Simulation summary

At the DD-PBE0 on HSE06 geometries level, a Pt-for-Mg substitution (PtMg) in magnesia (charge -1, spin 1/2, about D4h symmetry, nucleus: Mg with 6 O at 1.89 to 2.14 Å, 4.34 Å from the atom with the most spin, mean of 2 alike) shows a C_Q(²⁵Mg) of -15.3 MHz and an atomic spin population (Voronoi partitioning) of -0.001 electrons.